DFT results

When an In atom (neighbours O at 2.06, 2.07, 2.16, 2.17 and 2.25 Å; nearest metal Ga at 2.91 Å; 6.5 Å from the defect) at an O vacancy (charge +1; the missing O was bonded to 2 In and 1 Ga; nearest metals In at 2.4 Å, In at 2.5 Å, Ga at 3.1 Å, Ga at 3.1 Å and In at 3.5 Å) in amorphous InGaZnO4 of low density (5.24 g/cm³) is calculated with LAK on r²SCAN geometries (remark: not checked against measurements; a learned potential made the glass; the isotropic part lacks core polarization; this form is never the stable one in HSE06), the ¹¹⁵In isotropic hyperfine coupling constant is 93.0 MHz, the A$_{min}$(¹¹⁵In) (hyperfine principal value of smallest magnitude) is 91.0 MHz, the ¹¹⁵In HFCC (intermediate-magnitude principal component) is 91.0 MHz and the principal value of A(¹¹⁵In) with the largest magnitude is 97.0 MHz. When Si-terminated PtSi(011) with adsorbed cyclo[CH(SiH$_{3}$)CHCHCHCH] (axes b < a < c) is calculated with r²SCAN+rVV10//rev-vdW-DF2 (remark: the same calculation in rev-vdW-DF2 missed its lab check), the adsorption energy E$_{ads}$ (negative = bound) is -2.38 eV and the energy of formation from SiH$_{4}$(g), CH$_{4}$(g) and H$_{2}$(g) is 4.38 eV. We ran PBE0-D3(BJ)//ωB97X-D3(BJ) on the gas-phase ligand exchange SiCl4 + SiH3N(CH3)2 → SiCl3N(CH3)2 + SiH3Cl (remark: not checked against measurements; part of the path wasn't followed, so the barrier may be higher) and found that its 298 K activation enthalpy for the singlet channel measured from the separated-reactant asymptote is 61.7 kJ/mol. When HfO$_{2}$:Mg (Pca2₁, 3.12% cation-site substitution, 1.56% of O sites vacant for charge balance) ((111) film, -1% biaxial strain, Hf$_{31}$MgO$_{63}$ SQS cell, homogeneous polarization switching with polar and spacer layers interchanged) is calculated with r²SCAN+rVV10 (remark: another path to the same state is lower), the transition-state cell volume normalised by the number of cation sites is 34.15 Å3 and the calculated energy band gap (at the transition state) is 4.5 eV. We ran r²SCAN with HSE06 band edges on Ti-site Ge in cubic perovskite SrTiO$_{3}$ (remark: a further charge may be stable) and found that its sole stable charge state is 0.00 e. When P in place of one Mo atom in the top plane of the Mo(111) surface is calculated with BEEF-vdW on rescaled rev-vdW-DF2 geometries (remark: the same calculation in rev-vdW-DF2 missed its lab check on pure metals), the E$_{subst}$ for P replacing Mo, with μ(P) = E(PH$_{3}$, gas) − (3/2)E(H$_{2}$, gas) and μ(Mo) = E(solid Mo) per atom is -2.33 eV and the ΔE$_{seg}$ (this site minus the equivalent site at 5.2 Å depth) is -2.54 eV. We ran RPBE on Pt(111) under 1.5% of biaxial compression and found that its WF is 5.6 eV. We ran r²SCAN+rVV10//PBE0-D3(BJ) on the gas-phase reaction RuO3 → RuO + O2 (remark: the same calculation in ωB97M-V missed its lab check on main-group barriers; the saddle lies below the separated products; the products need a change of spin) and found that its Eyring activation enthalpy at 298 K (single step) is 313.3 kJ/mol. We ran rev-vdW-DF2 on *RuCl₄ + *AlH₃ → *AlH₃Cl + *RuCl₃ on Al-terminated RuAl(100) and found that its d(Ru–Cl) at the transition state for the bond being cleaved is 3.10 Å, its forming Cl-Al bond distance at the TS is 3.23 Å, its modulus of the imaginary harmonic frequency of the transition structure on a rigid slab is 112 1/cm, its q$_{Bader}$(ads) at the TS is -3.32 e and its change in forward activation energy on including zero-point energy is -0.01 eV. We ran ωB97M-V//ωB97X-D3(BJ) on gaseous Ni(acac)2 (acac: acetylacetonate) (remark: a ground state's spin is unsure) and found that its ΔE$_{ST}$ (singlet minus triplet) is 2.5 kJ/mol. When cubic rocksalt (B1) Al$_{0.67}$Sc$_{0.33}$N doped with germanium on 6.25% of the cation sites, charge-balanced by vacancies on 2.08% of the cation sites (zero pressure, one Al$_{28}$Sc$_{16}$Ge$_{3}$N$_{48}$ SQS) is calculated with DFT (LDA) (remark: the same calculation in HSE06 missed its lab check), the calculated energy band gap (counting any defect levels) is 1.2 eV. We ran ωB97M-V//ωB97X-D3(BJ) on gaseous CH2NMe2 (name: dimethylaminomethyl radical) and found that its ionization energy (adiabatic) is 5.52 eV. We ran r²SCAN+rVV10 on monoclinic (P21/c) ZrO2 with La on 6.25% of the cation sites, Y on 6.25% of the cation sites and compensating vacancies on 3.12% of the O sites (stress-free, one quasi-random Zr28La2Y2O62 cell) and found that its mean Z* of La is 4.25 e, its mean Z* of Zr is 5.23 e, its mean Z* of Y is 4.02 e and its mean Z* of O is -2.63 e. When the band of the bend of GeH bonded to three Ge (4 modes per cell) at the reacting site after the step SiH2Cl2(g) → SiHCl2* + H* (at two bonded surface atoms (bare Ge and bare Ge)) on otherwise H-passivated (110) surface of Ge (supercell cross-section 1.4 nm²) is calculated with r²SCAN+rVV10 (remark: the product may have lower forms), the lowest harmonic frequency in the band is 563 1/cm and the harmonic wavenumber of the highest mode in the band is 586 1/cm. When an adlayer of iPr-dad on Si-terminated NiSi2(111) (1.54 nm² cell, iPr-dad: 1,4-diisopropyl-1,4-diazabutadiene) is calculated with RPBE//rev-vdW-DF2 (remark: not checked against measurements; the surface itself rearranges; a forced packing, past saturation), the integral adsorption energy per adsorbate at 2.6 nm⁻² (negative if bound) is 1.50 eV and the integral adsorption energy per adsorbate at 3.3 nm⁻² (negative if bound) is 3.34 eV. We ran PBEsol + Landauer transport on the Σ57 (227)[1-10] symmetric tilt grain boundary in CsCl-type NiAl (remark: the same calculation in r2SCAN missed its lab check on pure metals' clean boundaries) and found that its specific resistance is 0.498 fΩ m², its average reflection probability R is 33.5 % and its G/A (Landauer) is 0.6733 ×10¹⁵ S/m².